orthorhombic Cd2MgSSe2 [Cmc2_1], (010) slab, thickness t = 10.9 Å; hybrid DFT (HSE06); computed bandgap: 2.63 eV
tetragonal Ir4PdSc5 [P4/mmm], (110) slab, thickness t = 8.9 Å; DFT (PBEsol); computed bandgap: 0.00 eV
orthorhombic CrIn2O8Te [Cmmm], (010) slab, thickness t = 3.4 Å; hybrid DFT (HSE06); computed bandgap: 1.71 eV
RaGaAs [P3m1], (11-20) surface, 10.9 Å film; hybrid DFT (HSE06); computed bandgap: 0.43 eV
tetragonal BaGe4Pd4 [I4/m], (001) slab, thickness t = 7.2 Å; hybrid DFT (HSE06); computed bandgap: 0.00 eV
tetragonal HfNi4P2 [P4_2/mnm], (001) slab, thickness t = 8.8 Å; DFT (PBEsol); computed bandgap: 0.00 eV
orthorhombic Zn2SnO4 (dizinc stannate) [Cmmm], (110) slab, thickness t = 4.8 Å; evGW0@r2SCAN; computed bandgap: 4.89 eV
orthorhombic PbSn2Te3 [Immm], (010) slab, thickness t = 15.9 Å; rev-vdW-DF2; computed bandgap: 0.45 eV